{"compound": "HfTiNb4Ga6", "space_group": "C2/m", "method": "DFT (r2SCAN)", "heat of formation [eV/atom]": -0.37}
{"compound": "Pt₂Pd₇", "space_group": "P6̄2m", "system": "(101̄0) facet, 19.7 Å thick", "method": "vdW-DF-cx", "calculated band gap [eV]": 0.00}
{"compound": "HfMoGe", "space_group": "P31m", "system": "neutral Hf-on-Mo antisite defect, pure-element reservoirs, 27-atom supercell", "method": "DFT (r2SCAN)", "formation enthalpy [eV]": -0.23}
{"compound": "TiPt", "space_group": "P4/mmm", "system": "(110) facet, 17.7 Å thick", "method": "r2SCAN+SOC", "electron work function [eV]": 4.31}
{"compound": "In2Al3P5", "space_group": "C2", "system": "(100) surface, 4.4 Å film", "method": "DFT-PBEsol", "surface energy γ [J m⁻²]": 1.29}
{"compound": "LaY2In", "space_group": "I-4m2", "system": "neutral La vacancy, 36-atom cell, from the pure elements", "method": "hybrid DFT (HSE06)", "remark": "doubtful: it includes the strain energy of another functional's geometry", "formation enthalpy [eV]": 1.29}
{"compound": "RaCd₂As₂", "space_group": "P3̄m1", "system": "(112̄0) facet, 9.1 Å thick", "method": "DFT-PBEsol", "IP [eV]": 3.76}
{"compound": "MoNi₂Si₃", "space_group": "R3m", "method": "DFT (r2SCAN)", "atomic volume [Å³ per atom]": 13.6}
{"compound": "V₂MnPd₈", "system": "slab model of the (100) surface, ≈13-Å-thick layer, indices in the ordered crystal's lattice basis", "method": "hybrid DFT (HSE06)", "total magnetic moment per atom [μ_B/atom]": 0.83}
{"compound": "KAg₃ZrS₄", "space_group": "P4̄3m", "method": "LAK", "calculated band gap [eV]": 1.80}
{"compound": "2H-NbSe2", "space_group": "P63/mmc", "system": "P substituting for Se, 1 in 16", "method": "r2SCAN+D3(BJ)", "cell parameter a [angstrom]": 3.492, "unit cell dimension c [angstrom]": 12.46, "mean dopant–neighbour distance over the 3 closest atoms [angstrom]": 2.445, "ΔV/V (per-atom volumes) [%]": 1.014}
{"compound": "Y2FeGa6", "system": "(111) film, about 15 Å thick (on the ordered crystal's own axes), with In for the outermost Ga", "method": "DFT-PBEsol", "average DOS within approximately ±0.2 eV of the Fermi level [states/eV per atom]": 0.497, "spin polarisation of the electronic states near the Fermi level [%]": -38.37, "maximum site-projected spin moment [μ_B]": 2.112}